Within r²SCAN, D019 Ti<sub>3</sub>Ga is found to have a magnetic moment of 0.00 μB/atom.
Within r²SCAN, BaHg<sub>2</sub>Tl<sub>6</sub> (space group P-31m) is found to have a magnetic moment of 0.00 μB/atom.
Within r²SCAN, zircon-type NbBO<sub>4</sub> is found to have a magnetic moment of 0.00 μB/atom.
LuHgSI (space group Pmmn) was studied in r2SCAN+D4, where its magnetic moment equals 0.00 μB/atom.
Sr<sub>4</sub>NiPd (space group Pmc2<sub>1</sub>) was studied in GGA-PBEsol, where its magnetic moment equals 0.00 μB/atom.
LiMgIn (space group I4mm) was studied in r²SCAN, where its magnetic moment equals 0.00 μB/atom.
Within r²SCAN, Ni<sub>2</sub>HfS<sub>2</sub> (space group P-3m1) is found to have a magnetic moment of 0.00 μB/atom.
K<sub>4</sub>TiWP<sub>4</sub> (space group I222) was studied in r2SCAN+rVV10 (remark: the magnetic order is undecided), where its magnetic moment equals 0.00 μB/atom.
Within r2SCAN+rVV10, Sr<sub>3</sub>CaBr<sub>8</sub> (space group Pm-3m) is found to have a magnetic moment of 0.00 μB/atom.
Ba<sub>2</sub>Tl<sub>3</sub>Ga (space group Cm) was studied in r²SCAN, where its magnetic moment equals 0.00 μB/atom.
Within r²SCAN, Si<sub>2</sub>TeS<sub>3</sub> (space group C2) is found to have a magnetic moment of 0.00 μB/atom.
YIn<sub>2</sub> (space group P6<sub>3</sub>/mmc) was studied in r²SCAN, where its magnetic moment equals 0.00 μB/atom.
BaSnF5 (space group No. 139) was studied in r²SCAN, where its magnetic moment equals 0.00 μB/atom.
Within r2SCAN+D3, CaAlTeBr<sub>3</sub> (space group P3m1) is found to have a magnetic moment of 0.00 μB/atom.
Rb<sub>4</sub>BaSrAg<sub>2</sub> (space group P3m1) was studied in r²SCAN, where its magnetic moment equals 0.00 μB/atom.
Within r²SCAN, scandium carbodiimide (space group P6<sub>3</sub>22) is found to have a magnetic moment of 0.00 μB/atom.